Simulation summary

We ran rev-vdW-DF2 on CH3O(ads) on N(CH3)2-precovered Mo(321) with a N(CH3)2 areal density of 3.6 × 10^14 cm⁻² (1.11 nm² cell) and found that its shortest adsorbate-to-substrate O–Mo bond distance is 2.12 Å, its d_C–H of the adsorbed species is 1.10 Å and its d_C–O of the adsorbed species is 1.44 Å.